* TiN(001)/a-Ta2O5/TiN(001) MIM structure with 5.2 added oxygen atoms per nm², added O atom (bonded to 2 Ti at 1.82 to 1.95 Å and 1 Ta at 2.18 Å; 1.8 Å into the amorphous Ta2O5 from the electrode's outer plane) at interstitial O (1.8 Å into the amorphous Ta2O5 from the electrode's outer plane) in a stack: r2SCAN (remark: one small model of the interface; includes a wider rearrangement of the stack) ground-state QTAIM charge of O -1.11 e, increase in electron population on the core-hole atom from states within about 1 eV of the Fermi energy 0.00
* β-Si3N4 (0001) with surface densities of 6.0 nm⁻² for OH and 6.0 nm⁻² for NH, surface O atom (bonded to Si, and to Hf of the adsorbate; accepting an H bond from N; 0.1 Å above the adsorbate-free surface's top heavy atom) beside reacted Hf(NEtMe)4 (turned into C12H33HfN4 (with H from the slab, on O)), adsorption density 0.67 nm⁻²: r²SCAN on r²SCAN+rVV10 geometries (remark: the surface is metastable, as it has a lower form; other products may be lower) ground-state QTAIM charge of O -1.53 e, QTAIM charge of O in the presence of the core hole, including the hole's charge -0.89 e
* sapphire (Al2O3), Zr(Al)–Ga(Al) complex, charge +1, atom: O with 2 Al at 1.87 to 1.88 Å, 1 Ga at 2.10 Å and 1 Zr at 2.14 Å, 2.1 Å from the defect: r2SCAN O Bader charge q (ground state) -1.53 e, change in O Bader charge relative to the perfect crystal 0.15 e
* HfO2(-111) (monoclinic, clean surface), surface O atom (bonded to 2 Hf, and to C of the adsorbate; 0.1 Å above the adsorbate-free surface's top heavy atom) beside intact adsorbed W(CO)6, adsorption density 0.76 nm⁻²: r²SCAN on r²SCAN+rVV10 geometries ground-state QTAIM charge of O -1.30 e, QTAIM charge of O in the presence of the core hole, including the hole's charge -0.78 e
* monoclinic ZrO2 (P21/c), Ga on Zr's site next to Nb on Zr's site, charge 0, atom: O with 1 Ga at 2.02 Å, 1 Nb at 2.05 Å and 1 Zr at 2.13 Å, 2.0 Å from the defect: r2SCAN O Bader charge q (ground state) -1.25 e, change in O Bader charge relative to the perfect crystal 0.05 e
* antiferrodistortive SrTiO3, point defect Au(Ti), charge +1, atom: O with 1 Au at 1.98 Å, 1 Ti at 2.01 Å and 4 Sr at 2.58 to 3.00 Å, 2.0 Å from the defect: r2SCAN O Bader charge q (ground state) -1.13 e, change in O Bader charge relative to the perfect crystal 0.18 e
* rhombohedral perovskite LaAlO3, H(i)–Mg(Al) complex, q = -2: r2SCAN mean Bader charge on 2 O atoms at 3.2 Å from the defect centre -1.55 e, mean Bader charge on 2 La atoms at 3.5 Å from the defect centre 2.12 e, Q_O (Bader, single atom at r = 3.5 Å from the defect centre) -1.56 e, Q_Al (Bader, single atom at r = 4.2 Å from the defect centre) 2.51 e
* non-crystalline SiO2 carrying 4.1 OH per nm² of surface, surface O atom (bonded to Si, and to Mo of the adsorbate; level with the adsorbate-free surface's top heavy atom) beside the adsorbed product of the step O-H* + O-MoCl4* → (O)2MoCl3* + HCl (earlier: MoCl5 binds at O-H and loses Cl as HCl), adsorption density 0.69 nm⁻²: r²SCAN on r²SCAN+rVV10 geometries (remark: one small patch, and a learned potential made the glass; the surface is metastable, as it has a lower form; the product may have lower forms) ground-state QTAIM charge of O -1.19 e, QTAIM charge of O in the presence of the core hole, including the hole's charge -0.75 e
* hydroxylated hexagonal La2O3(0001), with 10.0 OH per nm², surface O atom (bonded to H and 2 La, and to Zr of the adsorbate; level with the adsorbate-free surface's top heavy atom; one of 2 alike) beside the adsorbed product of the step O-Zr(C5H5)(NMe2)2* + H2O → O-Zr(C5H5)(NMe2)(OH)* + HNMe2 (earlier: ZrCp(NMe2)3 binds at O-H and loses NMe2 as HNMe2), coverage 0.83 per nm²: r²SCAN on r²SCAN+rVV10 geometries (remark: one of several forms of this termination; the surface is metastable, as it has a lower form; the product may have lower forms; a little less sure, as it converged slowly) QTAIM charge of O in the presence of the core hole, including the hole's charge -0.84 e
* cubic Y2O3 (Ia-3), Al on Y's site next to interstitial O, charge 0, on the Y site with 6 O at 2.25 to 2.33 Å: r2SCAN Q_O (Bader, single atom at r = 1.0 Å from the defect centre) -0.82 e, Q_O (Bader, single atom at r = 2.0 Å from the defect centre) -1.52 e, Bader charge on a single O atom at 2.2 Å from the defect centre, the lower of 2 distinct values there -1.55 e, partial charge q from Bader analysis of one O atom 2.2 Å away from the defect center, the higher in signed value of 2 types there -0.81 e, Q_O (Bader, single atom at r = 2.3 Å from the defect centre) -1.51 e, Bader charge on a single O atom at 2.7 Å from the defect centre, the lower of 2 distinct values there -1.56 e
* clean (10-10) surface of GaN, O atom (bonded to H and C, and to Ga of the surface) of intact adsorbed MeOH, adsorption density 1.01 nm⁻²: r²SCAN on r²SCAN+rVV10 geometries (remark: at best metastable, as a reacted form is lower) ground-state QTAIM charge of O -1.21 e, QTAIM charge of O in the presence of the core hole, including the hole's charge -0.80 e, core-hole-induced increase in the adsorbate's Bader electron count (overestimates CT) 0.22
* W(110), with half a layer of O in threefold hollows (2×1), O atom (in ClMoO2; bonded to Mo, and to W of the surface; one of 2 alike) of the adsorbed product of the step MoO2Cl2 → MoO2Cl* + Cl*, coverage 0.88 per nm²: r²SCAN on r²SCAN+rVV10 geometries (remark: the product may have lower forms) ground-state QTAIM charge of O -0.96 e, QTAIM charge of O in the presence of the core hole, including the hole's charge -0.68 e, core-hole-induced increase in the adsorbate's Bader electron count (overestimates CT) 0.82, range (max − min) of O 1s shifts over like atoms in the initial-state approximation 0.12 eV
* excess oxygen atom in a-TaB2, in one cell, at the highest saddle of the easiest endless path, with nearby atoms Ta 1.86, Ta 1.95, B 2.19 Å away: r2SCAN (remark: a learned potential made the glass) atoms-in-molecules (AIM) net charge on the O atom -1.16 e, approximate partial volume of O 13.6 Å³, largest single-atom displacement in the host matrix (species: B) 1.26 angstrom
* HfSiO4 (I41/amd), P on Si's site, charge -1: r2SCAN Q_O (Bader, single atom at r = 4.6 Å from the defect centre) -1.49 e, Q_O (Bader, single atom at r = 6.0 Å from the defect centre) -1.50 e
* rutile (TiO2), Ga(Ti)–Ga(Ti) complex, q = -2: r2SCAN mean Bader charge on 2 O atoms at 1.3 Å from the defect centre -1.20 e, mean Bader charge on 4 O atoms at 2.5 Å from the defect centre -1.18 e, mean Bader charge on 2 Ti atoms at 3.1 Å from the defect centre 2.33 e, mean Bader charge on 4 O atoms at 3.2 Å from the defect centre -1.19 e, mean Bader charge on 2 Ti atoms at 4.4 Å from the defect centre 2.35 e
* SnO2(110) (rutile), hydroxylated, with 4.7 terminal OH/nm² and 4.7 bridging OH/nm², O atom (in CHO2; bonded to C; accepting an H bond from O) of the adsorbed product of the step OH* + HCOOH → O2CH* + H2O, adsorption density 0.78 nm⁻²: r²SCAN on r²SCAN+rVV10 geometries (remark: the product may have lower forms) ground-state QTAIM charge of O -1.21 e, QTAIM charge of O in the presence of the core hole, including the hole's charge -0.68 e, core-hole-induced increase in the adsorbate's Bader electron count (overestimates CT) 0.21